cubic neodymium zirconate in Fd-3m, cubic was studied in DFT (PBEsol), where its formation energy equals -3.54 eV per atom. Measurements on it find a formation enthalpy of -967.24 kcal/mol (298 K).
triclinic In4AlGa3P4As4 in P1, triclinic was studied in DFT (PBEsol), where its formation energy equals -0.27 eV per atom.
Within PET-MAD-S 1.6 (machine-learned potential), Ir2ZnSi2 in P-3m1 (remark: doubtful: it relaxed to a cell whose proportions differ from the given one's by over 8%) is found to have a formation energy of -0.53 eV per atom.
rhombohedral Zn2PI in R3m, rhombohedral was studied in revPBE+D3(BJ) (remark: doubtful: it includes the strain energy of another functional's geometry), where its formation energy equals -0.31 eV per atom.
tetragonal Ru4RhCoAl6 in P4mm, tetragonal was studied in DFT (PBEsol), where its formation energy equals -0.70 eV per atom.
Within PET-OMat-S (machine-learned potential), SnGeSb4Te8 in Cm (remark: doubtful: it includes the strain energy of another functional's geometry) is found to have a formation energy of -0.13 eV per atom.
A 2D form of monoclinic SnGeSe4 in C2/m, monoclinic (1 monolayer) was studied in PET-OMAD-S+D3(BJ) (machine-learned potential), where its formation energy equals -0.11 eV per atom.
hexagonal MgAl7 in P-6m2, hexagonal was studied in MACE-MPA-0 (machine-learned potential), where its formation energy equals 0.03 eV per atom.
monoclinic Mo2SeTe3 in Pm, monoclinic was studied in PET-OMAD-S (machine-learned potential) (remark: doubtful: it includes the strain energy of another functional's geometry), where its formation energy equals -0.32 eV per atom.
Within PET-OMat-S (machine-learned potential), PdNiSi2 in Pmn21 is found to have a formation energy of -0.45 eV per atom.
monoclinic Li2Ge2TaNbO10 in P2_1/m, monoclinic was studied in SevenNet-l3i5 (machine-learned potential), where its formation energy equals -2.25 eV per atom.
cubic SnSi3C4 in P-43m, cubic was studied in PET-OMAD-S (machine-learned potential), where its formation energy equals 0.08 eV per atom.
Within MACE-MPA-0 (machine-learned potential), Ga2S2Se in Cc is found to have a formation energy of -0.64 eV per atom.
Within MACE-MPA-0 (machine-learned potential), K2NiF4-type rubidium tetrachlorocadmate is found to have a formation energy of -1.72 eV per atom.
Within r2SCAN meta-GGA, monoclinic YSc4GaN6 in C2, monoclinic is found to have a formation energy of -1.74 eV per atom.
monoclinic Mg3Al2Cd2 in Cm, monoclinic was studied in DFT-LDA, where its formation energy equals 0.00 eV per atom.